{"formula": "RuCoNi", "sg": "No. 107", "xc": "MACE-MPA-0 (machine-learned potential)", "remark": "without LO-TO splitting", "highest Γ-point phonon frequency [1/cm]": 217}
{"formula": "rock-salt GaTe", "sg": "Fm-3m", "case": "Sn substituting for Ga, 1 in 27", "xc": "TM", "remark": "doubtful: it includes the strain energy of another functional's geometry", "substitution energy [eV]": 0.16}
{"formula": "Ni3In", "sg": "P63/mmc", "case": "Ag substituting for In, 1 in 6", "xc": "vdW-DF-cx", "remark": "doubtful", "net magnetic moment of the simulation cell (spin only) [μ_B]": 4.332}
{"formula": "YFeGe", "sg": "I4/mmm", "xc": "PBEsol+DMFT", "maximum PM-phase persistent d-shell moment [μ_B]": 0.442, "largest instantaneous d-electron local moment [μ_B]": 1.795}
{"formula": "Na5HCl4", "sg": "C2/m", "xc": "r²SCAN", "mean Cl–neighbor distance (6 nearest neighbors) [angstrom]": 2.773}
{"formula": "Sn3Ge2", "sg": "No. 5", "xc": "r²SCAN", "lattice constant a [angstrom]": 6.216, "lattice constant b [angstrom]": 31.16, "cell parameter along the c axis [angstrom]": 4.395}
{"formula": "CaLa2YIn8", "sg": "No. 160", "xc": "PBEsol", "calculated band-gap energy [eV]": 0.00}
{"formula": "MgZn5SSe5", "sg": "No. 8", "case": "neutral Se vacancy (V_Se) (site 5 of 5), 36-site supercell", "xc": "HISS", "calculated max. energy gap near EF [eV]": 2.811, "calculated energy gap between occupied and unoccupied states [eV]": 2.811}
{"formula": "ScGaAl", "sg": "No. 187", "case": "Cd-for-Ga substitution (Cd_Ga), site fraction 1/12", "xc": "PBEsol", "substitution energy [eV]": 0.63}
{"formula": "RhPdCuAl", "sg": "No. 216", "case": "neutral antisite Rh on the Pd sublattice (Rh_Pd), supercell size: 32 atoms, reference: pure elements", "xc": "PET-OMAD-S (machine-learned potential)", "formation energy [eV]": 0.30}
{"formula": "IrRhNiAl3", "sg": "No. 156", "case": "Zn-for-Al substitution (Zn_Al) (next to 3 Ir, 2 Ni and 3 Rh), site fraction 1/18", "xc": "PBEsol", "remark": "doubtful", "substitution energy [eV]": 1.01}
{"formula": "La2OS2", "sg": "No. 72", "case": "Se-for-O substitution (Se_O), site fraction 1/6", "xc": "HSE06", "calculated max. energy gap near EF [eV]": 1.723, "calculated energy gap between occupied and unoccupied states [eV]": 1.723}
{"formula": "HfZrAg2", "case": "(110) film, about 7 Å thick", "xc": "PBEsol", "work function φ [eV]": 4.20}
{"formula": "Hf3TiSe5Te3", "sg": "No. 156", "case": "Cl-for-Se substitution (Cl_Se) (site 5 of 5), 20% Cl-doped", "xc": "r2SCAN+D3(BJ)", "density of states within about 0.4 eV of the Fermi energy [states/eV per atom]": 0.398}
{"formula": "CaPtAl3", "sg": "No. 42", "xc": "r²SCAN", "density of states within about 0.4 eV of the Fermi energy [states/eV per atom]": 0.412, "shear modulus (VRH average) [GPa]": 35.82, "aggregate Young's modulus Y (VRH) [GPa]": 94.29, "Poisson's ratio (Voigt–Reuss–Hill average)": 0.316, "polycrystalline longitudinal elastic wave velocity vl [km s⁻¹]": 4.992, "shear sound speed (polycrystalline) [km s⁻¹]": 2.588}
{"formula": "TiPt3Te8", "sg": "No. 164", "case": "neutral antisite Ti on the Pt sublattice (Ti_Pt) (site 1 of 2), supercell size: 36 atoms, reference: pure elements", "xc": "optB86b-vdW", "remark": "doubtful: it includes the strain energy of another functional's geometry", "formation energy [eV]": -0.22}
{"formula": "Mo3CrC4", "sg": "No. 44", "xc": "HLE17", "density of states within about 0.2 eV of the Fermi energy [states/eV per atom]": 0.294}
{"formula": "Li5NBr2", "sg": "Immm", "case": "(010) surface, 14.9 Å film", "xc": "LDA", "E_vac − E_VBM [eV]": 3.33}
{"formula": "CaPtCuGa2 (100) surface", "sg": "No. 119", "case": "8.2 Å thin film", "xc": "HSE06", "density of states within about 0.2 eV of the Fermi energy [states/eV per atom]": 0.326}
{"formula": "RbNa2TaSe4", "sg": "I-42m", "case": "As substituting for Se, 1 in 16", "xc": "r²SCAN", "net magnetic moment of the simulation cell (spin only) [μ_B]": 0.999, "largest local spin magnetic moment μ_spin [μ_B]": 0.311}
{"formula": "WTiMo2S8", "sg": "No. 25", "case": "Re-for-Mo substitution (Re_Mo) (site 2 of 2), site fraction 1/4", "xc": "optB88-vdW", "remark": "doubtful: it includes the strain energy of another functional's geometry", "substitution energy [eV]": 0.26}
{"formula": "Pd2Ni (100) surface", "sg": "No. 139", "case": "6.8 Å thin film", "xc": "PBEsol", "net spin moment [Bohr magnetons per atom]": 0.54}
{"formula": "breyite (calcium metasilicate)", "sg": "No. 2", "case": "In-for-Ca substitution (In_Ca) (site 3 of 3), site fraction 1/6", "xc": "r²SCAN", "substitution energy [eV]": 5.34}
{"formula": "antiperovskite Ni3ZnC", "case": "Cu-for-Zn substitution (Cu_Zn), site fraction 1/8", "xc": "HSE06", "remark": "doubtful: it includes the strain energy of another functional's geometry", "substitution energy [eV]": 0.82}